DFT results

r2SCAN on r2SCAN+rVV10 geometries gives a surface Cu atom (bonded to 8 Cu, and to Al of the adsorbate; level with the adsorbate-free surface's top heavy atom; one of 3 alike) beside the adsorbed product of the step AlMe* → Al* + Me* (earlier: AlMe3 monomer dissociates at its bond to Me, then the fragment gives Me to the face) on bare (111)-oriented copper surface (coverage 1.14 per nm²) (remark: the product may have lower forms) a Bader charge of Cu (ground state) of -0.21 e, a Bader charge of Cu (with the core hole, counting its charge) of 0.30 e and a range of the initial-state Cu 2p3/2 shifts over the like atoms (highest less lowest) of 0.06 eV.